At the r2SCAN+rVV10 level, N-covered Al(100) at a coverage of 12.6 N atoms/nm², starting from the clean surface (A = 1.27 nm² per surface cell) (remark: a rebuilt layer, which a real surface needn't reach; from a provisional projection) shows a mean ICOHP of the intact back bonds to Al before the modification (surface Al bonded to 3 N of the added atoms) of -2.11 eV and a mean ICOHP of the intact back bonds to Al after the modification (surface Al bonded to 3 N of the added atoms) of -0.69 eV.